DFT results

At the SCAN+rVV10 level, a neutral Ag-on-Mg antisite (Ag_Mg) in Mg2Ag5Cu intermetallic (space group Pbam, No. 55) (supercell size: 32 atoms) shows a density of states within about 0.4 eV of the Fermi level of 0.273 states/eV per atom.

According to TM, a neutral Pt-on-Cu antisite (Pt_Cu) in PtCuAl2 intermetallic (space group Fm-3m, No. 225) (supercell size: 32 atoms) has a density of states within about 0.4 eV of the Fermi level of 0.228 states/eV per atom.

According to AM05, LaZrNi2Ge2 (lanthanum zirconium nickel germanide) (space group P-3m1, No. 164) has a density of states within about 0.4 eV of the Fermi level of 0.612 states/eV per atom.

According to HSE06, Y-site Bi (Bi_Y) in pyrochlore Y2V2O7 (1 out of 8) has a density of states within about 0.4 eV of the Fermi level of 0.001 states/eV per atom, a net spin moment of the cell of 8 μB and a largest spin moment on one atom of 0.894 μB.

At the r²SCAN+D3(BJ) level, A15 Nb3Sn (space group Pm-3n) shows a density of states within about 0.4 eV of the Fermi level of 1.094 states/eV per atom.

According to r2SCAN, In-site Sc (Sc_In) in antiperovskite Ni3InN (1 out of 8) has a density of states within about 0.4 eV of the Fermi level of 0.418 states/eV per atom.

According to PBEsol, Ir-site Au (Au_Ir) (4-fold site) in La3Ir4P4 (lanthanum iridium phosphide) (space group Immm, No. 71) (1 out of 12) has a density of states within about 0.4 eV of the Fermi level of 0.447 states/eV per atom.

At the SOGGA level, Ni-site Au (Au_Ni) in CaNiGa4 intermetallic (space group Pmma, No. 51) (1 out of 4) shows a density of states within about 0.4 eV of the Fermi level of 0.349 states/eV per atom.

According to LDA, Ba3CaSn2Sb4 (space group C2) has a density of states within about 0.4 eV of the Fermi level of 0.437 states/eV per atom.

At the vdW-DF3-opt2 level, Pd-site As (As_Pd) in A15 V3Pd (1 out of 8) shows a density of states within about 0.4 eV of the Fermi level of 1.208 states/eV per atom.

At the HSE06 level, a neutral Ge vacancy defect (Vac_Ge) in Ba2Al7Ge (barium aluminum germanide) (space group P-4m2, No. 115) (supercell size: 40 atoms) shows a density of states within about 0.4 eV of the Fermi level of 0.247 states/eV per atom.

At the HSE06 level, Ru2CuAl3 intermetallic (space group P4/nmm, No. 129) shows a density of states within about 0.4 eV of the Fermi level of 0.226 states/eV per atom.